Calculated properties

ordered CuAsSe0.5S0.5 in No. 7, using the Au2As2SeS cell parameters by PBEsol+DMFT → largest lasting moment of a d shell in the paramagnet 0.000 μB, largest instantaneous moment of a d shell 0.454 μB, mass enhancement of the quasiparticles 1.003
GeSi2 in No. 164, +2.4% (0001) biaxial strain by r2SCAN0 → computed smallest direct gap 1.599 eV
FeCo3Cd4 in P4/mmm by SevenNet-l3i5 (machine-learned potential) (remark: doubtful: it relaxed to a cell whose proportions differ from the given one's by over 8%) → bulk modulus 129 GPa
Sr4Ga2Ge2BiAs in No. 6 by WC → density of states within about 0.2 eV of the Fermi level 0.266 states/eV per atom
MgY2Ag in No. 225 by PET-OMat-S (machine-learned potential) → bulk modulus 50 GPa
SrAuGa in No. 62 by r2SCAN meta-GGA → density 8.315 g/cm³, mean distance to the nearest neighbour 2.885 Å, lattice constant a 7.678 Å, lattice constant b 4.717 Å, lattice constant c 7.814 Å, mean distance from the Sr site to its 16 nearest neighbours 3.485 Å
Na2O in Pnma by LAK → median energy of the optical transitions 7.628 eV
Sn2Se3 in C2/c by r2SCAN meta-GGA → energy of formation -0.27 eV per atom
15R-zinc sulphide, +1.5% (0001) biaxial strain by PET-MAD-S 1.6 (machine-learned potential) → energy relative to the unstrained cell 4.196 meV/atom, mean in-plane stress, positive in tension 2.228 GPa
ordered CsMg0.5Cd0.5AgS2 in No. 21 by SevenNet-0+D3(BJ) (machine-learned potential) → bulk modulus 23 GPa
Ca3Al3Sn2VO14 in No. 150 by LDA+U → computed band gap 2.07 eV
Ba4Pd in No. 221 by MACE-MPA-0 (machine-learned potential) → energy of formation -0.24 eV per atom
GaAl3BP5 in No. 160 by DFT (PBEsol) → volume 18.6 Å³ per atom
Ti4PbSiN2 in No. 187, using the Ti4SnSiN2 cell parameters by r2SCAN meta-GGA → mean distance to the nearest neighbour 2.264 Å, mean distance from the Pb site to its 12 nearest neighbours 3.008 Å
HfFe2Al in Fm-3m by rVV10 → net moment 0.23 μB per atom
FeAg8 in No. 139 by SevenNet-0 (machine-learned potential) → volume 17.7 Å³ per atom
Sc3BiSeS5 in No. 11 by MACE-MPA-0 (machine-learned potential) → energy of formation -1.46 eV per atom
Co2Pd3Ni3 in Pmmm by SevenNet-l3i5 (machine-learned potential) (remark: without LO-TO splitting) → top optical phonon 260 cm⁻¹
MgMnTeO6 in No. 149 by r2SCAN meta-GGA (remark: not the ground state) → volume 10.7 Å³ per atom
LiGaS2 (lithium gallium sulfide) in No. 122 by r2SCAN meta-GGA → mean electron mass 0.37 electron masses
BiNi2GaO6 in No. 146, -3.6% (11-20) biaxial strain by HSE06 hybrid DFT → volume 10.2 Å³ per atom
MnCr6Al5 in No. 65 by MACE-MPA-0 (machine-learned potential) → lowest optical phonon at the zone centre (negative if imaginary) 45.18 cm⁻¹
C5H5ClIN in No. 11 by GW (G₀W₀@r2SCAN) → computed smallest direct gap 4.702 eV
ordered Zr0.5Ti0.5B in No. 14 by r2SCAN meta-GGA → density 5.479 g/cm³, mean distance to the nearest neighbour 2.124 Å, lattice constant a 6.326 Å, lattice constant b 4.820 Å, lattice constant c 6.390 Å, β of the conventional cell 90.15 °
As2S2Se in No. 160, +0.5% (0001) biaxial strain by HSE06+D3 → strain normal to the (0001) plane -0.401 %
LaPtIn4Ga2 in No. 123 by SevenNet-0 (machine-learned potential) → bulk modulus 67 GPa
RuRhPtAl in No. 216, using the RuCoPtAl cell parameters by r2SCAN+SOC → density of states within about 0.2 eV of the Fermi level 1.267 states/eV per atom
Sr3Ta2ZrO9 in No. 164 by rev-vdW-DF2 → density of states within about 0.4 eV of the Fermi level 0.211 states/eV per atom
Pd3Al in No. 65, using the Ni3Al cell parameters by HSE06 hybrid DFT → computed band gap 0.00 eV
Mg2SnCdSe4 in No. 12 by PET-OMat-S+D3(BJ) (machine-learned potential) → energy of formation -0.86 eV per atom
ordered Hf0.75Zr0.25Ru in No. 12 by HSE06 hybrid DFT (remark: doubtful: it includes the strain energy of another functional's geometry) → energy of formation -0.98 eV per atom
Sr2Au4AgSn3 in No. 115, -1% (001) biaxial strain by HSE06 hybrid DFT → density of states within about 0.2 eV of the Fermi level 0.306 states/eV per atom, energy relative to the unstrained cell 0.967 meV/atom, mean in-plane stress, positive in tension -0.687 GPa